Relaxed structures from a DFT study of Zn on Ga's site at the Ga core of the Lomer edge dislocation in GaP (F-43m)

They can include metastable forms and reference structures, such as a clean host or a free molecule. Learned potentials proposed many of the starting structures, and made any amorphous part.

The defect in the dipole's cell (Ga279P280Zn, charge +1), relaxed in r2SCAN:
560
Lattice="19.1433 -19.3605 -1.9294 19.1434 19.3605 1.9258 0 0 15.4207" pbc="T T T"
Ga 19.17 -17.301 -0.003
P 17.367 -15.868 -0.002
P 21.187 -15.917 -0.003
Ga 19.657 -11.771 -0.002
Ga 23.494 -11.801 -0.003
Ga 15.909 -11.672 -0.002
Ga 12.145 -11.507 -0.002
P 25.492 -10.452 -0.003
P 21.593 -10.388 -0.002
P 10.207 -10.255 -0.002
P 14.078 -10.264 -0.002
P 17.82 -10.337 -0.002
Ga 8.319 -6.418 -0.013
Ga 12.095 -6.417 -0.014
Ga 15.872 -6.314 -0.002
Ga 19.596 -6.225 -0.003
Ga 23.451 -6.207 -0.003
Ga 27.379 -6.122 -0.003
Ga 31.322 -6.122 -0.003
P 10.207 -5.154 -0.007
P 6.467 -5.036 -0.01
P 13.948 -5.037 -0.011
P 17.658 -4.845 -0.006
P 21.469 -4.828 -0.003
P 25.355 -4.769 -0.003
P 33.347 -4.769 -0.003
P 29.351 -4.653 -0.003
Ga 8.997 -1.155 -0.035
Ga 11.417 -1.155 -0.034
Ga 5.317 -0.788 -0.007
Ga 15.097 -0.788 -0.008
Ga 1.464 -0.715 -0.001
Ga 18.95 -0.715 -0.003
Ga 22.832 -0.67 -0.002
Ga 35.869 -0.67 -0.004
Ga 26.783 -0.575 -0.002
Ga 31.919 -0.575 -0.003
P 8.483 -2.48 1.845
P 11.932 -2.481 1.845
P 18.785 -18.645 1.926
Ga 17.585 -14.508 1.925
Ga 21.398 -14.549 1.925
P 23.409 -13.199 1.925
P 19.544 -13.139 1.925
P 15.838 -12.996 1.926
Ga 10.207 -8.964 1.926
Ga 14.064 -8.97 1.924
Ga 17.824 -8.998 1.926
Ga 21.6 -8.998 1.925
Ga 25.485 -9.02 1.925
Ga 29.351 -9.025 1.925
P 8.273 -7.704 1.921
P 12.141 -7.704 1.921
P 15.945 -7.627 1.925
P 19.69 -7.592 1.925
P 23.53 -7.611 1.925
P 27.417 -7.559 1.925
Zn 10.207 -3.971 1.946
Ga 6.563 -3.735 1.915
Ga 13.852 -3.735 1.914
Ga 17.48 -3.493 1.921
Ga 21.291 -3.455 1.925
Ga 25.225 -3.371 1.925
Ga 33.477 -3.371 1.925
Ga 29.351 -3.221 1.925
P 4.91 -2.139 1.916
P 15.505 -2.139 1.914
P 19.289 -2.066 1.924
P 23.145 -2.032 1.925
P 35.556 -2.032 1.924
P 27.152 -1.927 1.925
P 31.549 -1.927 1.925
Ga 7.878 1.856 1.885
Ga 12.536 1.856 1.884
Ga 3.89 2.021 1.917
Ga 16.524 2.021 1.916
Ga 20.388 2.06 1.924
Ga 24.174 2.118 1.926
Ga 34.528 2.119 1.924
Ga 27.701 2.575 1.925
Ga 31.001 2.575 1.925
P 10.207 3.01 1.917
P 6 3.338 1.926
P 14.415 3.338 1.925
P 18.37 3.444 1.926
P 22.191 3.492 1.926
P 25.757 3.77 1.925
P 32.945 3.77 1.925
P 29.351 4.121 1.925
Ga 8.27 7.428 1.925
Ga 12.145 7.428 1.924
Ga 16.064 7.559 1.926
Ga 19.902 7.589 1.926
Ga 23.649 7.688 1.925
Ga 27.412 7.853 1.925
P 10.207 8.89 1.926
P 14.066 8.909 1.926
P 17.964 8.972 1.926
P 21.738 9.024 1.925
P 25.479 9.097 1.924
Ga 23.686 13.047 1.924
Ga 19.962 13.135 1.925
Ga 16.107 13.153 1.926
P 18.089 14.533 1.925
P 21.899 14.515 1.922
P 10.207 -5.196 3.848
Ga 8.412 -1.443 3.828
Ga 12.006 -1.444 3.828
Ga 15.165 -0.812 3.849
Ga 22.078 15.867 3.849
Ga 19.17 -17.301 3.854
P 17.367 -15.868 3.853
P 21.187 -15.916 3.853
Ga 19.657 -11.771 3.853
Ga 23.494 -11.801 3.853
Ga 15.909 -11.672 3.853
Ga 12.146 -11.508 3.854
P 25.492 -10.452 3.853
P 21.594 -10.388 3.852
P 10.207 -10.256 3.853
P 14.078 -10.263 3.852
P 17.82 -10.338 3.853
Ga 8.303 -6.438 3.864
Ga 12.111 -6.438 3.863
Ga 15.873 -6.315 3.853
Ga 19.596 -6.226 3.853
Ga 23.452 -6.208 3.853
Ga 27.379 -6.122 3.853
Ga 31.322 -6.122 3.852
P 6.469 -5.033 3.851
P 13.945 -5.033 3.85
P 17.658 -4.845 3.852
P 21.469 -4.828 3.853
P 25.355 -4.769 3.852
P 33.347 -4.769 3.852
P 29.351 -4.654 3.852
Ga 5.249 -0.813 3.851
Ga 1.454 -0.719 3.854
Ga 18.961 -0.72 3.853
Ga 22.834 -0.67 3.853
Ga 35.867 -0.67 3.852
Ga 26.783 -0.575 3.853
Ga 31.919 -0.574 3.852
P 7.417 0.585 3.86
P 12.998 0.586 3.86
P 3.503 0.685 3.855
P 16.911 0.685 3.853
P 20.773 0.716 3.853
P 24.657 0.786 3.853
P 34.045 0.786 3.852
P 28.231 1.295 3.852
P 30.471 1.295 3.852
Ga 10.207 4.476 3.853
Ga 6.157 4.725 3.854
Ga 14.258 4.725 3.854
Ga 18.16 4.811 3.853
Ga 21.974 4.852 3.853
Ga 25.659 5.092 3.852
Ga 33.043 5.092 3.852
Ga 29.351 5.367 3.852
P 8.248 5.982 3.854
P 12.166 5.981 3.854
P 16.149 6.161 3.854
P 20.014 6.221 3.853
P 23.72 6.364 3.853
P 27.417 6.571 3.852
P 31.284 6.572 3.852
Ga 14.073 10.341 3.854
Ga 17.959 10.362 3.854
Ga 21.734 10.363 3.853
Ga 25.494 10.391 3.85
P 16.028 11.749 3.854
P 23.613 11.733 3.852
P 12.141 11.802 3.854
P 19.868 11.768 3.853
Ga 18.267 15.906 3.853
P 20.269 17.295 3.852
P 18.788 -18.646 5.781
Ga 17.584 -14.508 5.781
Ga 21.397 -14.549 5.782
P 23.406 -13.197 5.781
P 19.543 -13.138 5.781
P 15.837 -12.996 5.781
Ga 10.207 -8.973 5.784
Ga 14.075 -8.982 5.786
Ga 17.826 -8.999 5.781
Ga 21.6 -8.998 5.78
Ga 25.485 -9.019 5.781
Ga 29.351 -9.025 5.781
P 8.265 -7.723 5.79
P 12.149 -7.722 5.79
P 15.947 -7.629 5.781
P 19.691 -7.592 5.781
P 23.53 -7.611 5.78
P 27.417 -7.559 5.78
Ga 10.207 -3.965 5.752
Ga 6.545 -3.752 5.791
Ga 13.869 -3.752 5.79
Ga 17.476 -3.495 5.783
Ga 21.289 -3.455 5.781
Ga 25.224 -3.371 5.78
Ga 33.478 -3.372 5.78
Ga 29.351 -3.222 5.78
P 4.916 -2.135 5.793
P 15.498 -2.135 5.791
P 19.284 -2.066 5.782
P 23.143 -2.032 5.781
P 35.558 -2.032 5.779
P 27.152 -1.927 5.78
P 31.55 -1.927 5.78
Ga 7.88 1.864 5.824
Ga 12.534 1.864 5.824
Ga 3.89 2.021 5.791
Ga 16.525 2.021 5.79
Ga 20.388 2.06 5.782
Ga 24.174 2.118 5.781
Ga 34.528 2.119 5.779
Ga 27.701 2.575 5.78
Ga 31.001 2.575 5.78
P 10.207 3.014 5.793
P 5.998 3.341 5.784
P 14.416 3.341 5.784
P 18.371 3.444 5.782
P 22.191 3.492 5.781
P 25.757 3.77 5.78
P 32.945 3.771 5.779
P 29.351 4.121 5.78
Ga 8.27 7.428 5.784
Ga 12.145 7.428 5.783
Ga 16.064 7.559 5.781
Ga 19.901 7.589 5.781
Ga 23.649 7.688 5.78
Ga 27.412 7.852 5.78
P 10.207 8.891 5.782
P 14.066 8.909 5.782
P 17.964 8.972 5.781
P 21.738 9.023 5.78
P 25.479 9.098 5.779
Ga 23.685 13.046 5.779
Ga 19.962 13.134 5.781
Ga 16.107 13.153 5.782
P 18.089 14.533 5.781
P 21.899 14.516 5.78
P 8.469 -2.473 5.853
P 11.945 -2.474 5.853
Ga 19.169 -17.301 7.709
P 17.366 -15.869 7.708
P 21.184 -15.917 7.708
Ga 19.657 -11.771 7.708
Ga 23.493 -11.799 7.708
Ga 15.912 -11.677 7.711
Ga 12.147 -11.512 7.71
P 25.491 -10.45 7.708
P 21.593 -10.386 7.708
P 10.207 -10.261 7.711
P 14.081 -10.27 7.713
P 17.82 -10.338 7.709
Ga 8.297 -6.431 7.712
Ga 12.118 -6.431 7.711
Ga 15.879 -6.32 7.71
Ga 19.597 -6.226 7.709
Ga 23.451 -6.207 7.708
Ga 27.379 -6.122 7.708
Ga 31.323 -6.122 7.708
P 10.207 -5.166 7.722
P 6.46 -5.037 7.723
P 13.955 -5.037 7.722
P 17.659 -4.845 7.712
P 21.469 -4.827 7.709
P 25.354 -4.769 7.708
P 33.347 -4.769 7.708
P 29.351 -4.653 7.708
Ga 5.312 -0.788 7.72
Ga 15.101 -0.788 7.718
Ga 1.464 -0.715 7.712
Ga 18.95 -0.715 7.71
Ga 22.832 -0.67 7.708
Ga 35.869 -0.67 7.707
Ga 26.782 -0.575 7.708
Ga 31.919 -0.575 7.707
P 7.416 0.527 7.721
P 12.997 0.527 7.72
P 3.517 0.671 7.712
P 16.897 0.671 7.71
P 20.77 0.714 7.708
P 24.656 0.785 7.708
P 34.046 0.786 7.706
P 28.231 1.294 7.707
P 30.471 1.294 7.707
Ga 10.207 4.479 7.725
Ga 6.153 4.727 7.715
Ga 14.262 4.727 7.714
Ga 18.161 4.811 7.71
Ga 21.974 4.852 7.708
Ga 25.659 5.091 7.708
Ga 33.043 5.092 7.707
Ga 29.351 5.367 7.707
P 8.246 5.983 7.712
P 12.168 5.983 7.712
P 16.152 6.163 7.709
P 20.015 6.222 7.708
P 23.721 6.364 7.707
P 27.417 6.57 7.707
P 31.284 6.57 7.707
Ga 14.073 10.341 7.709
Ga 17.958 10.362 7.709
Ga 21.732 10.361 7.708
Ga 25.483 10.378 7.713
P 16.028 11.749 7.709
P 23.611 11.732 7.707
P 12.141 11.802 7.709
P 19.867 11.768 7.709
Ga 18.269 15.906 7.709
Ga 22.081 15.865 7.711
P 20.273 17.295 7.71
Ga 8.999 -1.15 7.753
Ga 11.415 -1.151 7.753
P 18.788 -18.647 9.636
Ga 17.585 -14.511 9.636
Ga 21.397 -14.549 9.636
P 23.405 -13.196 9.635
P 19.543 -13.139 9.636
P 15.839 -13 9.637
Ga 10.207 -8.972 9.639
Ga 14.069 -8.975 9.637
Ga 17.825 -8.999 9.637
Ga 21.6 -8.998 9.636
Ga 25.484 -9.018 9.636
Ga 29.351 -9.024 9.635
P 8.272 -7.712 9.64
P 12.142 -7.712 9.64
P 15.946 -7.628 9.639
P 19.69 -7.592 9.637
P 23.53 -7.61 9.636
P 27.417 -7.558 9.635
Ga 10.207 -3.884 9.643
Ga 6.572 -3.716 9.643
Ga 13.842 -3.716 9.642
Ga 17.47 -3.486 9.638
Ga 21.287 -3.453 9.636
Ga 25.224 -3.371 9.635
Ga 33.478 -3.371 9.635
Ga 29.351 -3.221 9.635
P 8.451 -2.43 9.643
P 11.963 -2.43 9.643
P 4.916 -2.128 9.641
P 15.498 -2.128 9.64
P 19.285 -2.064 9.637
P 23.144 -2.032 9.636
P 35.558 -2.032 9.635
P 27.152 -1.926 9.635
P 31.55 -1.927 9.635
Ga 12.554 1.85 9.65
Ga 3.885 2.019 9.641
Ga 16.529 2.019 9.639
Ga 20.389 2.059 9.636
Ga 24.174 2.118 9.636
Ga 34.528 2.118 9.634
Ga 27.701 2.574 9.635
Ga 31.001 2.574 9.635
P 10.207 2.997 9.64
P 5.99 3.339 9.638
P 14.425 3.339 9.638
P 18.373 3.443 9.636
P 22.192 3.491 9.636
P 25.757 3.769 9.635
P 32.944 3.77 9.634
P 29.351 4.12 9.634
Ga 8.268 7.43 9.64
Ga 12.146 7.429 9.64
Ga 16.065 7.561 9.637
Ga 19.901 7.589 9.636
Ga 23.646 7.683 9.638
Ga 27.411 7.848 9.636
P 10.207 8.891 9.638
P 14.067 8.91 9.637
P 17.965 8.973 9.637
P 21.737 9.023 9.636
P 25.476 9.09 9.64
Ga 23.679 13.04 9.637
Ga 19.961 13.135 9.637
Ga 16.107 13.153 9.637
P 18.089 14.533 9.637
P 21.899 14.515 9.64
Ga 7.86 1.85 9.65
Ga 19.169 -17.301 11.564
P 17.366 -15.869 11.564
P 21.184 -15.917 11.563
Ga 19.657 -11.771 11.563
Ga 23.494 -11.801 11.563
Ga 15.911 -11.675 11.563
Ga 12.147 -11.511 11.564
P 25.491 -10.451 11.563
P 21.593 -10.387 11.563
P 10.207 -10.262 11.564
P 14.08 -10.268 11.562
P 17.82 -10.338 11.564
Ga 8.296 -6.421 11.566
Ga 12.118 -6.421 11.566
Ga 15.871 -6.311 11.565
Ga 19.594 -6.223 11.564
Ga 23.451 -6.206 11.563
Ga 27.379 -6.121 11.563
Ga 31.323 -6.122 11.563
P 10.207 -5.163 11.559
P 6.463 -5.025 11.567
P 13.952 -5.025 11.566
P 17.657 -4.842 11.564
P 21.468 -4.827 11.564
P 25.354 -4.768 11.563
P 33.347 -4.769 11.563
P 29.351 -4.653 11.563
Ga 8.997 -1.182 11.569
Ga 11.417 -1.183 11.569
Ga 5.322 -0.786 11.568
Ga 15.092 -0.785 11.566
Ga 1.467 -0.713 11.566
Ga 18.948 -0.714 11.564
Ga 22.831 -0.669 11.563
Ga 35.87 -0.669 11.562
Ga 26.782 -0.575 11.563
Ga 31.92 -0.574 11.562
P 7.426 0.52 11.565
P 12.988 0.52 11.565
P 3.519 0.669 11.566
P 16.895 0.669 11.564
P 20.77 0.714 11.563
P 24.656 0.785 11.563
P 34.046 0.786 11.562
P 28.231 1.294 11.563
P 30.471 1.294 11.563
Ga 10.207 4.47 11.566
Ga 6.151 4.727 11.564
Ga 14.264 4.727 11.564
Ga 18.161 4.811 11.564
Ga 21.973 4.849 11.564
Ga 25.658 5.089 11.563
Ga 33.044 5.089 11.562
Ga 29.351 5.364 11.563
P 8.247 5.98 11.564
P 12.168 5.98 11.564
P 16.153 6.164 11.563
P 20.015 6.221 11.564
P 23.719 6.36 11.564
P 27.417 6.567 11.563
P 31.285 6.567 11.563
Ga 14.074 10.342 11.565
Ga 17.959 10.362 11.565
Ga 21.733 10.361 11.564
Ga 25.488 10.386 11.564
P 23.611 11.732 11.566
P 12.141 11.802 11.565
P 16.029 11.75 11.565
P 19.868 11.768 11.565
Ga 18.271 15.908 11.564
Ga 22.088 15.875 11.566
P 20.273 17.296 11.564
P 18.787 -18.647 13.491
Ga 17.584 -14.508 13.491
Ga 21.397 -14.549 13.49
P 23.407 -13.198 13.491
P 19.543 -13.139 13.491
P 15.837 -12.997 13.492
Ga 10.207 -8.968 13.489
Ga 14.07 -8.976 13.488
Ga 17.824 -8.998 13.491
Ga 21.6 -8.998 13.49
Ga 25.485 -9.019 13.49
Ga 29.351 -9.025 13.489
P 8.268 -7.716 13.487
P 12.146 -7.715 13.486
P 15.946 -7.628 13.49
P 19.691 -7.592 13.49
P 23.53 -7.611 13.49
P 27.417 -7.559 13.49
Ga 10.207 -3.9 13.495
Ga 6.577 -3.714 13.493
Ga 13.837 -3.714 13.493
Ga 17.468 -3.484 13.491
Ga 21.287 -3.452 13.491
Ga 25.224 -3.37 13.49
Ga 33.478 -3.371 13.49
Ga 29.351 -3.221 13.49
P 8.457 -2.432 13.487
P 11.957 -2.433 13.487
P 4.918 -2.129 13.492
P 15.496 -2.129 13.49
P 19.284 -2.065 13.491
P 23.144 -2.032 13.491
P 35.558 -2.032 13.49
P 27.152 -1.926 13.491
P 31.55 -1.927 13.49
Ga 7.858 1.853 13.482
Ga 12.556 1.853 13.481
Ga 3.885 2.019 13.491
Ga 16.53 2.019 13.489
Ga 20.389 2.059 13.491
Ga 24.174 2.118 13.491
Ga 34.527 2.118 13.49
Ga 27.701 2.574 13.491
Ga 31.001 2.574 13.491
P 10.207 2.998 13.489
P 5.988 3.341 13.489
P 14.426 3.341 13.489
P 18.374 3.443 13.491
P 22.192 3.491 13.492
P 25.757 3.769 13.491
P 32.944 3.77 13.491
P 29.351 4.12 13.491
Ga 8.268 7.429 13.49
Ga 12.146 7.428 13.49
Ga 16.064 7.56 13.492
Ga 19.901 7.589 13.492
Ga 23.647 7.685 13.49
Ga 27.411 7.849 13.49
P 10.207 8.891 13.492
P 14.067 8.909 13.492
P 17.965 8.972 13.492
P 21.737 9.023 13.492
P 25.478 9.092 13.489
Ga 23.687 13.05 13.492
Ga 19.964 13.138 13.492
Ga 16.108 13.154 13.492
P 18.09 14.534 13.492
P 21.901 14.519 13.492
P 7.417 0.528 15.404
P 12.996 0.528 15.404
P 3.518 0.67 15.418
P 16.896 0.67 15.417
P 20.77 0.714 15.419
P 24.657 0.785 15.419
P 34.045 0.786 15.417
P 28.231 1.294 15.418
P 30.471 1.294 15.418
Ga 10.207 4.477 15.405
Ga 6.153 4.725 15.416
Ga 14.261 4.725 15.415
Ga 18.161 4.811 15.418
Ga 21.974 4.852 15.419
Ga 25.659 5.091 15.418
Ga 33.043 5.092 15.418
Ga 29.351 5.367 15.418
P 8.247 5.982 15.418
P 12.168 5.981 15.417
P 16.151 6.162 15.42
P 20.015 6.222 15.419
P 23.721 6.364 15.419
P 27.417 6.57 15.419
P 31.284 6.57 15.418
Ga 14.073 10.341 15.419
Ga 17.958 10.362 15.419
Ga 21.734 10.363 15.419
Ga 25.487 10.385 15.415
P 16.028 11.749 15.419
P 23.612 11.733 15.417
P 12.141 11.802 15.419
P 19.867 11.768 15.418
Ga 18.271 15.908 15.419
Ga 22.09 15.876 15.419
P 20.273 17.296 15.418
